First-principles data

## HgAl2SnO6 (R-3, rhombohedral)
hybrid DFT (HSE06) results
hole mass (harmonic mean over directions): 2.016 m_e